Computed values

With r²SCAN, we obtain for BiAl5Sr5 [P-6m2, hexagonal] an Im ε_inter at ħω = 3 eV of 14 and an Im ε_inter at ħω = 5 eV of 4.8.

Calculations on CrCoIrAl [F-43m] with r²SCAN yield an Im ε_inter at ħω = 0.5 eV of 42, an Im ε_inter at ħω = 0.75 eV of 16, an Im ε_inter at ħω = 1 eV of 38, an Im ε_inter at ħω = 1.25 eV of 18, an Im ε_inter at ħω = 1.5 eV of 16 and an Im ε_inter at ħω = 2 eV of 18.

Calculations on RhNi2Nb2 [P4/mbm, tetragonal] with r²SCAN yield an Im ε_inter at ħω = 0.5 eV of 48, an Im ε_inter at ħω = 0.75 eV of 47, an Im ε_inter at ħω = 1 eV of 43, an Im ε_inter at ħω = 1.25 eV of 33, an Im ε_inter at ħω = 1.5 eV of 29 and an Im ε_inter at ħω = 2 eV of 24.

With r²SCAN, we obtain for BiZr2Sc [Cmcm, orthorhombic] an Im ε_inter at ħω = 0.5 eV of 40, an Im ε_inter at ħω = 0.75 eV of 38, an Im ε_inter at ħω = 1 eV of 28, an Im ε_inter at ħω = 1.25 eV of 23, an Im ε_inter at ħω = 1.5 eV of 20 and an Im ε_inter at ħω = 2 eV of 15.

Calculations on NiCo2Si2 [Pmma, orthorhombic] with r²SCAN yield an Im ε_inter at ħω = 0.5 eV of 35, an Im ε_inter at ħω = 0.75 eV of 33, an Im ε_inter at ħω = 1 eV of 30, an Im ε_inter at ħω = 1.25 eV of 27, an Im ε_inter at ħω = 1.5 eV of 26 and an Im ε_inter at ħω = 2 eV of 16.

With r²SCAN, we obtain for Y10Sn4C3 [I4/mmm] an Im ε_inter at ħω = 3 eV of 11 and an Im ε_inter at ħω = 5 eV of 7.8.

With r²SCAN, we obtain for ScZr2Pd2 [P4/mbm] an Im ε_inter at ħω = 3 eV of 10 and an Im ε_inter at ħω = 5 eV of 8.0.

With r²SCAN, we obtain for ZnGe2P [Pmm2, orthorhombic] an Im ε_inter at ħω = 3 eV of 9.5 and an Im ε_inter at ħω = 5 eV of 13.

With r²SCAN, we obtain for TaFe2Zn [Fm-3m] an Im ε_inter at ħω = 3 eV of 21 and an Im ε_inter at ħω = 5 eV of 8.0.

With r2SCAN+U, we obtain for CrAlAsO6 [P-31c, trigonal] an Im ε_inter at ħω = 0.5 eV of 13, an Im ε_inter at ħω = 0.75 eV of 4.1, an Im ε_inter at ħω = 1 eV of 1.9, an Im ε_inter at ħω = 1.25 eV of 1.3, an Im ε_inter at ħω = 1.5 eV of 0.97 and an Im ε_inter at ħω = 2 eV of 1.3.

With r²SCAN, we obtain for CaAu2Al [Pnma] an Im ε_inter at ħω = 0.5 eV of 52, an Im ε_inter at ħω = 0.75 eV of 56, an Im ε_inter at ħω = 1 eV of 44, an Im ε_inter at ħω = 1.25 eV of 28, an Im ε_inter at ħω = 1.5 eV of 24 and an Im ε_inter at ħω = 2 eV of 17.

With r²SCAN, we obtain for NbGe [Cmcm, orthorhombic] an Im ε_inter at ħω = 3 eV of 16 and an Im ε_inter at ħω = 5 eV of 13.

With r2SCAN+rVV10, we obtain for Cu2LaSrSb2 [P-3m1, trigonal] an Im ε_inter at ħω = 3 eV of 9.8 and an Im ε_inter at ħω = 5 eV of 7.7.

Calculations on CaY2Ag3 [P4/mmm] with r²SCAN yield an Im ε_inter at ħω = 0.5 eV of 64, an Im ε_inter at ħω = 0.75 eV of 43, an Im ε_inter at ħω = 1 eV of 17, an Im ε_inter at ħω = 1.25 eV of 9.6, an Im ε_inter at ħω = 1.5 eV of 6.0 and an Im ε_inter at ħω = 2 eV of 4.5.

Calculations on Zn2AuAg8 [C2/m, monoclinic] with r²SCAN yield an Im ε_inter at ħω = 3 eV of 3.8 and an Im ε_inter at ħω = 5 eV of 3.9.

With r²SCAN, we obtain for Y6SnP2Se3 [C2/m] an Im ε_inter at ħω = 0.5 eV of 16, an Im ε_inter at ħω = 0.75 eV of 7.0, an Im ε_inter at ħω = 1 eV of 5.3, an Im ε_inter at ħω = 1.25 eV of 4.7, an Im ε_inter at ħω = 1.5 eV of 6.1 and an Im ε_inter at ħω = 2 eV of 6.8.